IrRu (10-10) surface (P-3m1), t_film = 9.4 Å by PET-OMAD-S (machine-learned potential) => surface energy σ 2.98 J m⁻²
SnNbTi2 (001) surface (Cmcm), t_film = 4.7 Å by MS-B86bl (remark: doubtful: it includes the strain energy of another functional's geometry) => surface energy σ 1.73 J m⁻²
SnZr2 (100) surface (Pnma), t_film = 8.9 Å by HSE06 hybrid DFT (remark: doubtful: it includes the strain energy of another functional's geometry) => surface energy σ 1.76 J m⁻²
Ga5N2P2Sb (11-20) surface (R3m), t_film = 5.5 Å by DFT (PBEsol) => surface energy σ 0.54 J m⁻²